Simulation summary

Q: What does r²SCAN give for a near-interface Si dangling bond with three O back-bonds at SiO2/Si(001) (3.1 Å into the amorphous SiO2 from interface 1, total charge 0, reaction: Si-Cl + H2O → Si-OH + HCl) (remark: one path at one site in one model; the top is that of the reactants' approach, before the bond breaks; the reactants have a lower arrangement; not checked against measurements)?
A: The energy barrier from the initial state to the transition state is 0.31 eV.